First-principles data

RhRu (space group P-6m2) / r2SCAN / atomic volume: 13.6 Å^3/atom
WHg2O4 (space group C2/c) / r²SCAN+rVV10 / atomic volume: 15.9 Å^3/atom
Ta2Hf2C3F (space group R3m), no spin / r2SCAN / atomic volume: 14.1 Å^3/atom
Pt2Co13 (space group P-1) / r2SCAN / atomic volume: 11.7 Å^3/atom
Sn7ZnTl8P8S32 (space group P1) / HSEsol / atomic volume: 24.6 Å^3/atom
Pd8AgSe15 (space group R3) / r²SCAN+rVV10 / atomic volume: 19.8 Å^3/atom
FeGe2 (space group I4/mcm) / revTPSS / atomic volume: 13.7 Å^3/atom
Ga3Zn2Tb2 (space group Cmcm) / r2SCAN / atomic volume: 19.4 Å^3/atom
Ga4La3 (space group R-3) / r2SCAN / atomic volume: 25.7 Å^3/atom
Ni2FeSe4 (space group C2/m) / r2SCAN / atomic volume: 17.9 Å^3/atom
Sc2SrBa2O6 (space group I4/mmm) / r2SCAN / atomic volume: 16.0 Å^3/atom
Mg4Ag3Sn (space group Im-3m) / r2SCAN / atomic volume: 19.2 Å^3/atom